{"compound": "CH₂C(C)NH₂ adsorbed on the Co (0001) facet", "method": "rev-vdW-DF2", "d_min(C–Co), adsorbate C to surface Co [Å]": 1.85, "longest C–C bond in the adsorbed species [Å]": 1.46, "maximum C-H bond length within the adsorbate [Å]": 1.13, "d(C–N) in the adsorbate [Å]": 1.37, "d(N–H) in the adsorbate [Å]": 1.02}
{"compound": "CH₃CH(CH₃)NCCHNC(CH)CH₃ adsorbed on the Al/Co termination of CoAl(110)", "method": "rev-vdW-DF2", "remark": "the program warned about an electronic state", "d_min(C–Co), adsorbate C to surface Co [Å]": 1.88, "d_min(C–Al), adsorbate C to surface Al [Å]": 2.26, "d_min(N–Al), adsorbate N to surface Al [Å]": 1.99, "d_min(N–Co), adsorbate N to surface Co [Å]": 2.05, "longest C–C bond in the adsorbed species [Å]": 1.53, "maximum C-N bond length within the adsorbate [Å]": 1.49}